Simulation summary

Q: What does r2SCAN give for triclinic BaAl2P4O14 in P-1?
A: The root mean square displacement (RMSD) of Ba along the crystallographic a axis at 298 K is 0.123 angstrom, the rms vibrational amplitude of Ba in the b direction at 298 K is 0.080 angstrom, the r.m.s. amplitude of thermal vibration of Ba along the c-axis at T = 298 K is 0.135 angstrom, the root mean square displacement (RMSD) of Al along the crystallographic a axis at 298 K is 0.064 angstrom, the rms vibrational amplitude of Al in the b direction at 298 K is 0.062 angstrom and the r.m.s. amplitude of thermal vibration of Al along the c-axis at T = 298 K is 0.067 angstrom.